Computed values

bixbyite-type Y2O3(111) prehydroxylated with 3.1 OH/nm² in bridge sites, after uptake of 3.1 HCl/nm², simulation cell with a 1.94 nm² cross-section parallel to the surface / r2SCAN+rVV10 (remark: a rebuilt layer, which a real surface needn't reach; from a provisional projection) / mean ICOHP of the intact back bonds to Y before the modification (surface O bonded to 1 H of the added atoms) -4.34 eV / mean ICOHP of the intact back bonds to Y after the modification (surface O bonded to 1 H of the added atoms) -2.62 eV